Simulation summary

With r2SCAN + T-matrix and Boltzmann transport, we obtain for Sb on C's site in 3C-SiC (space group F-43m) (charge +1, no free-carrier scattering) (remark: this method missed its lab check on dopants that give free carriers; the defect's scattering is probably a little low; may not be converged in the phonon mesh; rough, as it's largely extrapolated to long waves) a lattice thermal conductivity at 300 K (1e21 defects/cm³) of 58.3 W/(m K).